{"formula": "amorphous multicomponent oxide with In, Ga and Zn cations in a mole ratio of 2:1:2", "case": "O atom (of a hydroxyl; neighbours Zn at 2.11 Å (which has 4 O), In at 2.28 Å (5 O), In at 2.46 Å (5 O); H at 0.985 Å; 0.99 Å from the defect) at an O vacancy holding two H (charge +2; as one H on metal and a hydroxyl; the missing O was bonded to 1 In, 1 Ga and 2 Zn; nearest metals Zn at 1.8 Å, Zn at 2.0 Å, Ga at 2.2 Å, In at 2.9 Å and Zn at 3.3 Å)", "xc": "LAK ΔSCF on r²SCAN geometries", "remark": "a learned potential made the glass; without the cell's charged background, about 0.2 eV higher per unit of positive charge", "ΔBE(O 1s) relative to the O mean in the defect-free film [eV]": 1.35}
{"formula": "InGaZnO₄ with an amorphous structure", "case": "O atom (neighbours Ga at 2.02 Å (which has 5 O), In at 2.06 Å (5 O), In at 2.12 Å (5 O), Zn at 2.40 Å (5 O); 2.55 Å from the defect) at an O vacancy holding two H (charge 0; as two H on metals; the missing O was bonded to 1 In, 1 Ga and 1 Zn; nearest metals Ga at 1.8 Å, Zn at 2.2 Å, In at 2.3 Å, Zn at 2.8 Å and Ga at 3.6 Å)", "xc": "LAK ΔSCF on r²SCAN geometries", "remark": "not checked against measurements; a learned potential made the glass; includes a lasting rearrangement of the glass", "ΔBE(O 1s) relative to the O mean in the defect-free film [eV]": -0.57}
{"formula": "amorphous multicomponent oxide with In, Ga and Zn cations in a mole ratio of 4:1:1", "case": "O atom (neighbours Ga at 1.84 Å (which has 5 O), In at 2.06 Å (6 O), In at 2.17 Å (6 O)), pristine structure from quench run 2", "xc": "r²SCAN ΔSCF", "remark": "not checked against measurements; a learned potential made the glass", "ΔBE(O 1s) relative to the O mean in the defect-free film [eV]": -0.26}
{"formula": "TiN(001)/a-HfO₂/TiN(001) (+5.2 O/nm²)", "case": "O atom (bonded to 2 Ti at 1.94 to 2.00 Å and 2 Hf at 2.54 to 2.56 Å; 1.9 Å into the amorphous HfO2 from the electrode's outer plane) in a stack", "xc": "LAK ΔSCF on r²SCAN geometries", "remark": "atoms' shifts narrowly missed their lab check; one small model of the interface; the stack has a lower, rebuilt form; the shift's zero is unsure by a few tenths of an eV", "O 1s binding energy shift relative to the average in amorphous HfO₂ at 3 to 5.5 Å from the metal [eV]": -0.66}
{"formula": "bixbyite In₂O₃", "case": "missing In atom paired with a missing O atom, charge -1, on the In site with 6 O at 2.13 to 2.23 Å, atom: O with 3 In at 2.05 to 2.10 Å, 2.5 Å from the defect", "xc": "PBEsol ΔSCF on r²SCAN geometries", "remark": "such values missed their lab check", "O 1s binding energy shift with respect to the pristine bulk [eV]": -1.18}
{"formula": "Al₂O₃ film on a cation-terminated (001) In₀.₅Ga₀.₅As substrate", "case": "O atom (bonded to 3 Al at 1.77 to 1.92 Å; 5.5 Å from the defect's centre; 5.2 Å into the amorphous Al2O3 from the interface) at an O vacancy (charge 0; 5.8 Å into the amorphous Al2O3 from the interface) in a stack", "xc": "PBEsol ΔSCF on HSE06 geometries", "remark": "atoms' shifts narrowly missed their lab check; one small model of the interface; the alloy is an ordered stand-in; not converged with the cell's size", "O 1s core-electron binding energy shift (ΔCEBE), zeroed at the interior average of the amorphous Al₂O₃ film without the defect [eV]": -0.01, "initial-state contribution to the O 1s core-level shift relative to the mean line position inside defect-free amorphous Al₂O₃ [eV]": 0.17}
{"formula": "SiO₂ on the {0001} faces of 4H-SiC", "case": "O atom (bonded to 2 Si at 1.62 to 1.63 Å with an angle of 145°; 3.5 Å from the defect's centre; 3.8 Å into the amorphous SiO2 from the interface at the Si face (0001) of 4H-SiC) at a Si dangling bond (backed by three O) (charge -1; 4.7 Å into the amorphous SiO2 from the interface at the Si face (0001) of 4H-SiC) in a stack", "xc": "PBEsol ΔSCF on HSE06 geometries", "remark": "atoms' shifts narrowly missed their lab check; one small model of the interface", "O 1s core-electron binding energy shift (ΔCEBE), zeroed at the interior average of the amorphous SiO₂ film without the defect [eV]": -1.08, "initial-state contribution to the O 1s core-level shift relative to the mean line position inside defect-free amorphous SiO₂ [eV]": -0.93, "total minus initial-state O 1s BE shift, both measured from the mean line inside the amorphous SiO₂ with the defect absent [eV]": -0.15}
{"formula": "amorphous Al₂O₃ on an amorphous SiO₂ substrate", "case": "O atom (bonded to 3 Al at 1.80 to 1.87 Å; 2.7 Å from the defect's centre; 4.6 Å into the amorphous Al2O3 from the interface) at an O vacancy (charge +2; 4.4 Å into the amorphous Al2O3 from the interface) in a stack", "xc": "PBEsol ΔSCF on HSE06 geometries", "remark": "atoms' shifts narrowly missed their lab check; one small model of the interface; includes a wider rearrangement of the stack", "O 1s core-electron binding energy shift (ΔCEBE), zeroed at the interior average of the amorphous Al₂O₃ film without the defect [eV]": 1.67, "initial-state contribution to the O 1s core-level shift relative to the mean line position inside defect-free amorphous Al₂O₃ [eV]": 1.76, "total minus initial-state O 1s BE shift, both measured from the mean line inside the amorphous Al₂O₃ with the defect absent [eV]": -0.09}
{"formula": "zincite (ZnO)", "case": "Hf on the Zn site, charge +2, atom: O with 1 Hf at 1.97 Å and 3 Zn at 2.08 Å, 2.0 Å from the defect", "xc": "r²SCAN ΔSCF", "remark": "such values missed their lab check", "O 1s binding energy shift with respect to the pristine bulk [eV]": 1.60, "initial-state O 1s binding-energy shift with respect to the pristine crystal [eV]": 1.59, "final-state contribution to the O 1s core-level shift relative to the perfect crystal [eV]": 0.01}
{"formula": "monoclinic Ga₂O₃", "case": "Se on the O site, charge 0, on the O site with 3 Ga at 1.84 to 1.94 Å, atom: O with 4 Ga at 1.89 to 2.11 Å, 2.9 Å from the defect", "xc": "PBEsol ΔSCF on r²SCAN geometries", "remark": "such values missed their lab check", "O 1s XPS chemical shift vs. the equivalent site in the defect-free crystal [eV]": -0.27, "O 1s binding energy minus its site-averaged value in the defect-free lattice [eV]": -0.16}
{"formula": "monoclinic HfO2(001) on amorphous SiO2", "case": "O atom (bonded to 1 Si at 1.69 Å and 2 Hf at 2.12 Å; 2.8 Å from the defect's centre; 0.1 Å into the monoclinic HfO2 from the interface) at interstitial H (charge -1; 2.3 Å into the amorphous SiO2 from the interface) in a stack", "xc": "HSE06 ΔSCF", "remark": "atoms' shifts narrowly missed their lab check; one small model of the interface; includes a wider rearrangement of the stack; atoms move off their sites", "defect-induced shift in the O 1s binding energy of the same atom [eV]": 1.38}
{"formula": "a-In-Ga-O (cation ratio In:Ga = 1:5)", "case": "O atom (of a hydroxyl; neighbours Ga at 1.96 Å (which has 5 O), In at 2.15 Å (6 O); H at 0.995 Å; 1.0 Å from the defect) at interstitial H (charge +1; as a hydroxyl; nearest metals Ga at 2.4 Å, Ga at 2.5 Å, In at 2.5 Å, Ga at 2.8 Å and Ga at 2.9 Å)", "xc": "r²SCAN ΔSCF", "remark": "a learned potential made the glass; without the cell's charged background, about 0.2 eV higher per unit of positive charge", "ΔBE(O 1s) relative to the O mean in the defect-free film [eV]": 1.38}
{"formula": "amorphous multicomponent oxide with In, Ga and Zn cations in a mole ratio of 2:1:1", "case": "O atom (of a hydroxyl; neighbours Zn at 1.96 Å (which has 4 O), In at 2.22 Å (6 O); H at 0.968 Å; 0.97 Å from the defect) at interstitial H (charge -1; as a hydroxyl; nearest metals Zn at 2.4 Å, Ga at 2.9 Å, In at 2.9 Å, In at 2.9 Å and In at 3.0 Å)", "xc": "r²SCAN ΔSCF", "remark": "a learned potential made the glass; it may ionize in a larger cell; metals trap two of the electrons, and in HSE06 such forms are almost never as stable as charge +1; without the cell's charged background, about 0.2 eV higher per unit of positive charge", "ΔBE(O 1s) relative to the O mean in the defect-free film [eV]": 0.28}
{"formula": "HfO₂/nitrided SiO₂/Si(001)", "case": "O atom (bonded to 2 Si at 1.69 to 1.75 Å and 1 Hf at 2.31 Å; 0.2 Å into the amorphous SiO2 from the SiO2/HfO2 interface nearest the channel's lower face) in a stack", "xc": "HSE06 ΔSCF", "remark": "atoms' shifts narrowly missed their lab check; one small model of the interface", "ΔE_B(O 1s) relative to the average inside the amorphous SiO₂ on the upper channel face [eV]": 0.60}
{"formula": "TaN(001)/a-Al₂O₃/TaN(001) (+4.8 O/nm²)", "case": "O atom (bonded to 3 Al at 1.81 to 1.86 Å; 5.1 Å into the amorphous Al2O3 from the electrode's outer plane) in a stack", "xc": "r²SCAN ΔSCF", "remark": "atoms' shifts narrowly missed their lab check; one small model of the interface; the stack has a lower, rebuilt form; the shift's zero is unsure by a few tenths of an eV", "O 1s binding energy shift relative to the average in amorphous Al₂O₃ at 3 to 5.5 Å from the metal [eV]": 0.15}
{"formula": "a-In-Ga-O (cation ratio In:Ga = 1:2)", "case": "random atom, defect-free", "xc": "LAK ΔSCF on r²SCAN geometries", "remark": "not checked against measurements; a learned potential made the glass", "chemical shift of the O 1s binding energy with respect to its average in the defect-free film, averaged over the 5 O atoms bound to 2 In and 1 Ga [eV]": -0.16, "chemical shift of the O 1s binding energy with respect to its average in the defect-free film, averaged over the 4 O atoms bound to 2 In and 2 Ga [eV]": -0.13, "chemical shift of the O 1s binding energy with respect to its average in the defect-free film, averaged over the 3 O atoms bound to 1 In and 2 Ga [eV]": -0.09}
{"formula": "Ru(0001), with a quarter layer of O in hcp hollows (2×2)", "case": "O atom (bonded to C, and to 2 Ru of the surface) of intact adsorbed HCHO, coverage 0.99 per nm²", "xc": "r²SCAN ΔSCF on r²SCAN+rVV10 geometries", "remark": "not checked against measurements", "O 1s binding energy shift relative to O bonded to C in gas-phase HCHO (work function of the adsorbate-free surface added) [eV]": -3.73, "O 1s initial-state shift vs. C-bound O in HCHO(g), adsorbate-free surface work function added [eV]": 1.32, "screening term in ΔE_B(O 1s) relative to C-bound O in HCHO(g), with the adsorbate-free work function φ added to the Fermi-referenced E_B [eV]": -5.05}
{"formula": "MgO", "sg": "Fm3̄m", "case": "missing Mg atom paired with interstitial H, charge -1, atom: O with 1 H at 0.99 Å and 5 Mg at 2.16 to 2.23 Å, 1.0 Å from the defect", "xc": "PBEsol ΔSCF on r²SCAN geometries", "remark": "such values missed their lab check", "O 1s binding energy shift with respect to the pristine bulk [eV]": 1.80}
{"formula": "amorphous multicomponent oxide with In, Ga and Zn cations in a mole ratio of 4:2:3", "case": "O atom (neighbours Zn at 1.96 Å (which has 4 O), Ga at 2.02 Å (3 O), Zn at 2.06 Å (4 O), In at 2.09 Å (6 O); 3.17 Å from the defect) at an O vacancy holding one H (charge -1; as H on metal; the missing O was bonded to 1 In, 1 Ga and 1 Zn; nearest metals Ga at 1.4 Å, In at 1.8 Å, Zn at 2.2 Å, In at 3.2 Å and Zn at 3.3 Å)", "xc": "LAK ΔSCF on r²SCAN geometries", "remark": "not checked against measurements; a learned potential made the glass; it may ionize in a larger cell; metals trap two of the electrons, and in HSE06 such forms are almost never as stable as charge +1; without the cell's charged background, about 0.2 eV higher per unit of positive charge", "ΔBE(O 1s) relative to the O mean in the defect-free film [eV]": -0.19}
{"formula": "bare W(110)", "case": "O atom (bonded to C, and to 2 W of the surface; one of 2 alike) of intact adsorbed tricarbonyl(2,3-dimethylbutadiene)ruthenium, coverage 0.88 per nm²", "xc": "r²SCAN ΔSCF on r²SCAN+rVV10 geometries", "remark": "not checked against measurements; at best metastable, as a reacted form is lower", "ΔE_B(O 1s) with Φ of the adsorbate-free surface added, referenced to the O site bonded to C in gaseous Ru(2,3-dimethylbutadiene)(CO)₃ [eV]": -2.85, "initial-state part of the O 1s shift (relative to O bonded to C in gaseous Ru(dmbd)(CO)3, after adding the adsorbate-free surface's work function) [eV]": 0.20, "final-state (screening) part of the O 1s shift (relative to O bonded to C in gaseous Ru(dmbd)(CO)3, after adding the adsorbate-free surface's work function) [eV]": -3.05}
{"formula": "model 4 of the SiO₂/Si(001) interface", "case": "O atom (bonded to 2 Si at 1.63 to 1.64 Å with an angle of 138°; 3.2 Å from the defect's centre; 0.1 Å into the Si from the interface) at a Si dangling bond (backed by three Si, a centre of the Pb family) (charge 0; spin moment 1 μB; 1.3 Å into the Si from the interface) in a stack", "xc": "HSE06 ΔSCF", "remark": "atoms' shifts narrowly missed their lab check; one small model of the interface; the mean of any spin-split line; includes this model's interface dipole", "O 1s core-electron binding energy shift (ΔCEBE), zeroed at the interior average of the amorphous SiO₂ film without the defect [eV]": -1.11}
{"formula": "amorphous multicomponent oxide with In, Ga and Zn cations in a mole ratio of 1:2:1", "case": "O atom (of a hydroxyl; neighbours Ga at 1.89 Å (which has 4 O), In at 2.31 Å (6 O); H at 1.003 Å; 1.0 Å from the defect) at interstitial H (charge -1; as a hydroxyl; nearest metals Ga at 2.3 Å, In at 2.5 Å, Ga at 2.6 Å, In at 2.8 Å and Ga at 2.9 Å)", "xc": "r²SCAN ΔSCF", "remark": "a learned potential made the glass; it may ionize in a larger cell; metals trap two of the electrons, and in HSE06 such forms are almost never as stable as charge +1; includes a lasting rearrangement of the glass; without the cell's charged background, about 0.2 eV higher per unit of positive charge", "ΔBE(O 1s) relative to the O mean in the defect-free film [eV]": 1.09}
{"formula": "cubic Sc2O3", "sg": "Ia-3", "case": "F on O's site, charge -1, atom: O with 4 Sc at 2.02 to 2.10 Å, 4.3 Å from the defect", "xc": "PBEsol ΔSCF on r²SCAN geometries", "remark": "such values missed their lab check", "O 1s binding energy shift with respect to the pristine bulk [eV]": -0.32}
{"formula": "amorphous multicomponent oxide with In, Ga and Zn cations in a mole ratio of 1:3:2", "case": "O atom (neighbours Ga at 1.88 Å (which has 4 O), Ga at 1.91 Å (4 O), Ga at 1.96 Å (5 O)), pristine structure from quench run 4", "xc": "r²SCAN ΔSCF", "remark": "not checked against measurements; a learned potential made the glass", "ΔBE(O 1s) relative to the O mean in the defect-free film [eV]": 0.10}
{"formula": "a-Ga-Zn-O (cation ratio Ga:Zn = 1:2)", "case": "O atom (neighbours Ga at 1.86 Å (which has 4 O), Zn at 2.01 Å (3 O), Zn at 2.05 Å (4 O), Zn at 2.15 Å (4 O); 2.57 Å from the defect) at an O vacancy holding one H (charge -1; as H on metal; the missing O was bonded to 1 Ga and 3 Zn; nearest metals Zn at 1.5 Å, Zn at 1.6 Å, Zn at 1.8 Å, Zn at 2.0 Å and Zn at 3.3 Å)", "xc": "LAK ΔSCF on r²SCAN geometries", "remark": "not checked against measurements; a learned potential made the glass; metals trap two of the electrons, and in HSE06 such forms are almost never as stable as charge +1; without the cell's charged background, about 0.2 eV higher per unit of positive charge", "ΔBE(O 1s) relative to the O mean in the defect-free film [eV]": 0.14}
{"formula": "Si(100)-(2×1) slab with one NH₂ at the same end of every dimer in a row and one H at the opposite end", "case": "O atom (bonded to 2 Si of the surface) of reacted MoO2Cl2 (split into Cl2MoO (on N) and O (on Si)), adsorption density 0.85 nm⁻²", "xc": "HSE06 ΔSCF on r²SCAN+rVV10 geometries", "remark": "not checked against measurements; other products may be lower", "O 1s core-level shift (CLS) from the line of O bound to Mo in gas-phase MoO₂Cl₂ [eV]": -2.93}
{"formula": "HfZrO₄", "sg": "Pc", "case": "Mg on the Hf site, polar orthorhombic phase, Hf and Zr in alternate (001) planes, charge -2, atom: O with 2 Zr at 2.07 to 2.21 Å, 1 Hf at 2.15 Å and 1 Mg at 2.29 Å, 2.3 Å from the defect", "xc": "r²SCAN ΔSCF", "remark": "such values missed their lab check", "O 1s XPS chemical shift vs. the equivalent site in the defect-free crystal [eV]": -0.77, "O 1s binding energy minus its site-averaged value in the defect-free lattice [eV]": -0.55, "O 1s initial-state CLS vs. the equivalent site in defect-free bulk [eV]": -0.78, "ΔE_B(O 1s) due to final-state effects (vs. the same site in the pristine host) [eV]": 0.01}
{"formula": "a-In-Zn-O (cation ratio In:Zn = 2:1)", "case": "O atom (of a hydroxyl; neighbours Zn at 2.02 Å (which has 4 O), Zn at 2.13 Å (5 O), In at 2.24 Å (6 O); H at 0.982 Å; 0.98 Å from the defect) at interstitial H (charge +1; as a hydroxyl; nearest metals Zn at 2.3 Å, In at 2.6 Å, In at 2.6 Å, Zn at 2.6 Å and In at 2.9 Å)", "xc": "LAK ΔSCF on r²SCAN geometries", "remark": "a learned potential made the glass; without the cell's charged background, about 0.2 eV higher per unit of positive charge", "ΔBE(O 1s) relative to the O mean in the defect-free film [eV]": 1.81}
{"formula": "Si2N2O", "sg": "Cmc21", "case": "O on N's site, charge -1, atom: O with 2 Si at 1.59 to 1.70 Å, part of the defect", "xc": "HSE06 ΔSCF on r²SCAN geometries", "remark": "such values missed their lab check", "O 1s binding energy shift with respect to the pristine bulk [eV]": -1.86}
{"formula": "monoclinic HfO2(010) between Mo(110) electrodes", "case": "O atom (bonded to 2 Mo at 2.15 to 2.27 Å and 2 Hf at 2.17 to 2.21 Å; 1.6 Å into the monoclinic HfO2(010) from the electrode's outer plane) in a stack", "xc": "LAK ΔSCF on r²SCAN geometries", "remark": "atoms' shifts narrowly missed their lab check; one small model of the interface; the shift's zero is unsure by a few tenths of an eV", "E_B − ⟨E_B⟩ for O 1s (average taken in monoclinic HfO₂(010), 3–5.5 Å from the metal) [eV]": -0.36}
{"formula": "a-In-Ga-O (cation ratio In:Ga = 3:1)", "case": "O atom (neighbours In at 2.18 Å (which has 5 O), In at 2.20 Å (6 O), In at 2.22 Å (5 O), In at 2.40 Å (6 O); 2.4 Å from the defect) at an O vacancy holding one H (charge +1; as H on metal; the missing O was bonded to 4 In; nearest metals In at 2.0 Å, In at 2.4 Å, In at 2.5 Å, In at 2.6 Å and In at 3.2 Å)", "xc": "LAK ΔSCF on r²SCAN geometries", "remark": "not checked against measurements; a learned potential made the glass; without the cell's charged background, about 0.2 eV higher per unit of positive charge", "ΔBE(O 1s) relative to the O mean in the defect-free film [eV]": -0.13}
{"formula": "Hf₀.₅Zr₀.₅O₂/SiO₂/Si(001)", "case": "O atom (bonded to 2 Zr at 2.03 to 2.09 Å and 1 Hf at 2.12 Å; 4.1 Å into the amorphous Hf0.5Zr0.5O2 from the SiO2/Hf0.5Zr0.5O2 interface nearest the channel's upper face) in a stack", "xc": "HSE06 ΔSCF", "remark": "atoms' shifts narrowly missed their lab check; one small model of the interface; includes this model's interface dipole", "ΔE_B(O 1s) relative to the average inside the amorphous SiO₂ on the upper channel face [eV]": -1.11}